rhombohedral Sc4PdGa2Al (R-3m, #166) was studied in r2SCAN, where its absorptive part ε_2 of the interband dielectric function averaged from 800 to 2500 nm equals 27.
orthorhombic Ca3Pd2Au9 (Immm, #71) was studied in r2SCAN, where its absorptive part ε_2 of the interband dielectric function averaged from 800 to 2500 nm equals 33.
Within r2SCAN, tetragonal TaRh4Zn3 (P4/mmm, #123) is found to have an absorptive part ε_2 of the interband dielectric function averaged from 800 to 2500 nm of 27.
Within r2SCAN, Ag4SbSe (P4/mmm) is found to have an absorptive part ε_2 of the interband dielectric function averaged from 800 to 2500 nm of 11.
tetragonal TiTa2Ru3 (P4/mmm, #123) was studied in r2SCAN, where its absorptive part ε_2 of the interband dielectric function averaged from 800 to 2500 nm equals 28.
Within r2SCAN, trigonal Hf3NbC2As2 (P3m1, #156) is found to have an absorptive part ε_2 of the interband dielectric function averaged from 800 to 2500 nm of 25.
monoclinic LaSi2 (C2/m, #12) was studied in r2SCAN, where its absorptive part ε_2 of the interband dielectric function averaged from 800 to 2500 nm equals 37.
Within r2SCAN, hexagonal Ti4SiC2Sb (P-6m2, #187) is found to have an absorptive part ε_2 of the interband dielectric function averaged from 800 to 2500 nm of 31.
monoclinic Mg2GaGe (P21/m, #11) was studied in r2SCAN, where its absorptive part ε_2 of the interband dielectric function averaged from 800 to 2500 nm equals 7.9.
orthorhombic Ca7As3N2 (Cmmm, #65) was studied in r²SCAN+rVV10, where its absorptive part ε_2 of the interband dielectric function averaged from 800 to 2500 nm equals 4.2.
BaLaNi2Ge4 (Amm2) was studied in r2SCAN, where its absorptive part ε_2 of the interband dielectric function averaged from 800 to 2500 nm equals 23.
Within r2SCAN, orthorhombic YNiIr2Si2 (Imma, #74) is found to have an absorptive part ε_2 of the interband dielectric function averaged from 800 to 2500 nm of 29.
tetragonal CaPt2ZnAl (I-4m2, #119) was studied in r2SCAN, where its absorptive part ε_2 of the interband dielectric function averaged from 800 to 2500 nm equals 30.
Within r2SCAN, orthorhombic La3Rh2Pt2Ge4 (Immm, #71) is found to have an absorptive part ε_2 of the interband dielectric function averaged from 800 to 2500 nm of 30.
V4InAl (P4/mmm) was studied in r2SCAN, where its absorptive part ε_2 of the interband dielectric function averaged from 800 to 2500 nm equals 21.
Within r2SCAN, tetragonal Mg3Pt4Al (P4/mmm, #123) is found to have an absorptive part ε_2 of the interband dielectric function averaged from 800 to 2500 nm of 37.